Simulation summary

amorphous InGaZnO_x (In/Ga/Zn molar ratio 1/4/1), O atom (neighbours Ga at 1.87 Å (which has 4 O), In at 2.11 Å (5 O), In at 2.22 Å (5 O); 2.62 Å from the defect) at an O vacancy holding one H (charge +1; as H on metal; the missing O was bonded to 1 In and 2 Ga; nearest metals Ga at 1.8 Å, Ga at 1.9 Å, In at 2.4 Å, Ga at 3.2 Å and Ga at 3.5 Å) by r²SCAN (remark: not checked against measurements; a learned potential made the glass; without the cell's charged background, about 0.2 eV higher per unit of positive charge; with the core hole its sign may differ) -> initial-state contribution to the O 1s binding energy shift from the average over O atoms in the defect-free film 0.40 eV, defect-induced initial-state shift in the O 1s binding energy of the same atom 0.45 eV
BiSbTe3 [P2/m], Cr on Sb's site, an ordered alloy by r2SCAN+rVV10 -> Bader charge of the Cr atom in charge state 0 1.04 e, Bader charge of the Cr atom in charge state -1 0.95 e
bulk crystalline LiF [Fm-3m], etch reaction LiF(s) + CH3SH(g) → Li(SCH3)(g) + HF(g) by HSE06-D3(BJ)//r2SCAN+rVV10 (remark: only r2SCAN+rVV10 has a lab check's verdict) -> energy of the overall reaction per atom removed 3.85 eV
m-zirconia, complex of a substitutional carbon impurity at the oxygen site and a substitutional niobium impurity at the zirconium site, charge -2, spin 1/2, on the O site with 4 Zr at a mean 2.21 Å, about C1 symmetry, nucleus: O with 3 Zr at 2.14 to 2.25 Å and 1 Nb at 2.20 Å, 2.2 Å from the atom with the most spin by PBEsol on HSE06 geometries -> ¹⁷O A_iso -1.07 MHz, anisotropic ¹⁷O hyperfine coupling constant b (A∥ = a + 2b) -3.87 MHz, ¹⁷O nuclear quadrupole coupling e²Qq/h -1.17 MHz, ∫(ρ↑ − ρ↓) dV over the atom's Voronoi cell 0.036 electrons
HZO [Pc], complex of a substitutional gallium impurity at the hafnium site and a substitutional tantalum impurity at the hafnium site, polar orthorhombic phase, Hf and Zr in alternate (001) planes, charge +1, spin 1/2, about C1 symmetry, nucleus: Zr with 7 O at 2.01 to 2.35 Å, 2.35 Å from the atom with the most spin by PBEsol on HSE06 geometries (remark: a lower, rearranged state exists; the isotropic part lacks core polarization) -> ⁹¹Zr anisotropic hyperfine coupling constant b (A∥ = a + 2b) -0.61 MHz
COOH/Ru(10-15) precovered with dmbd at a density of 1.2 nm⁻², 1.69 nm² cell, dmbd: 2,3-dimethylbutadiene by rev-vdW-DF2 -> smallest bond length between O of the adsorbate and Ru of the surface 2.12 angstrom, smallest bond length between C of the adsorbate and Ru of the surface 2.04 angstrom, max. O-C bond length (adsorbate) 1.35 angstrom, intra-adsorbate O–H bond length 0.98 angstrom
tetragonal strontium titanate, substitutional osmium impurity at the titanium site, charge +3, spin 1/2, about C1 symmetry, nucleus: O with 1 Os at 1.82 Å, 1 Ti at 2.22 Å and 2 Sr at 2.77 to 2.82 Å, 1.82 Å from the atom with the most spin by r2SCAN on HSE06 geometries (remark: some of the distortion may be the host's own; in a test radical the isotropic part was over 25% off the all-electron value) -> ¹⁷O A_iso 2.43 MHz, anisotropic ¹⁷O hyperfine coupling constant b (A∥ = a + 2b) -2.05 MHz
gaseous FeCl2(CO), name: carbonyldichloroiron by binary-encounter-Bethe (BEB) theory on Hartree-Fock orbitals with an ωB97M-V threshold (remark: not checked against measurements) -> k_iz (Maxwellian, T_e = 2 eV) 1.8e-16 m³/s, k_iz (Maxwellian, T_e = 3 eV) 1.8e-15 m³/s, k_iz (Maxwellian, T_e = 5 eV) 1.3e-14 m³/s
gallium arsenide, tantalum interstitial defect, charge +2, spin 3/2, about Td symmetry, nucleus: Ta with 4 Ga at 2.67 to 2.68 Å and 6 As at 2.84 Å, part of the defect and with the most spin by DD-PBE0 on HSE06 geometries (remark: transition-metal guests' couplings missed their lab check; much of the isotropic part may be the PAW potential's error; the PAW potential made test molecules' isotropic parts too large; the orbital term is left out, and may be large; the isotropic part lacks core polarization) -> isotropic hyperfine coupling constant of ¹⁸¹Ta -180 MHz
gas-phase reaction W(OMe)5 → WH(OMe)4 + HCHO by transition-state theory on r2SCAN-D4//PBE0-D3(BJ) (remark: not checked against measurements; the saddle lies below the separated products; the functionals disagree widely) -> base-10 logarithm of the high-pressure limiting rate constant (in s⁻¹) at 400 °C 0.9
cubic scandium oxide [Ia-3], nitrogen interstitial defect by HSE06 (remark: a lower state may be missing; a further charge may be stable; this method missed its lab check) -> highest stable charge state 3 e
Si(111), with one OH on each top Si atom, band of the antisymmetric Si-O stretch of O bonded to two Si (one mode per cell) at the reacting site after the step O-H* + SiMe3(NMe2) → O-SiMe3* + HNMe2, 1.2 nm² cell by PBEsol (remark: not checked against measurements; an idealized termination; the product may have lower forms) -> integrated IR absorption intensity per cell, polarised along the surface normal 270 km/mol